Simulation summary

Within PET-OMAD-S (machine-learned potential), the (110) surface of Sc4Zr (space group I4/m) (5.1 Å film) is found to have a surface formation energy of 1.3 J m-2.

Within optB86b-vdW, the (11$\bar{2}$0) CrWCN surface (space group P3m1, No. 156) (t$_{film}$ = 4.2 Å) is found to have a density of states within about 0.2 eV of the Fermi energy of 0.700 states/eV per atom, a spin polarisation near the Fermi level of 11.67 % and a highest spin magnetic moment among all atomic sites of 0.437 μ_B.

A (100) film of Ru2Co3 (about 11 Å thick ({211} on the underlying cubic axes)) was studied in GGA-PBEsol (remark: doubtful), where its a-axis lattice constant equals 2.553 Å, its cell length b equals 6.173 Å, its average nearest-neighbour interatomic distance equals 2.458 Å and its thickness t measured between outermost atomic centres equals 9.965 Å.

The (311) surface of Sc3Ga (space group Pm-3m) (7.8 Å film) was studied in WC (remark: doubtful: it includes the strain energy of another functional's geometry), where its surface formation energy equals 1.5 J m-2.

Within rMS-RPBEl, a neutral arsenic monovacancy in Sc$_{5}$Pd$_{2}$As (space group Fmmm, No. 69) (32-atom host supercell, chemical potentials taken from the elemental phases) (remark: doubtful: it includes the strain energy of another functional's geometry) is found to have a ΔE$_{f}$ of 3.9 eV.

CsAg$_{2}$Br$_{2}$Cl (space group Ama2, No. 40) was studied in SevenNet-l3i5 (machine-learned potential), where its formation energy from the elements equals -1.0 eV/atom.

the (010) LaRh$_{2}$Zn$_{5}$ surface (space group Immm, No. 71) (t$_{film}$ = 11.2 Å) was studied in HSEsol (remark: doubtful), where its density of states within about 0.2 eV of the Fermi energy equals 0.348 states/eV per atom.

A (100)-oriented film of MoFePtNi (thickness of about 7 Å, with substitution of the outermost Fe by Cr) was studied in GGA-PBEsol, where its average nearest-neighbour interatomic distance equals 2.519 Å, its thickness t measured between outermost atomic centres equals 5.721 Å and its distance from a substituted site to the nearest host atom in the film equals 2.599 Å.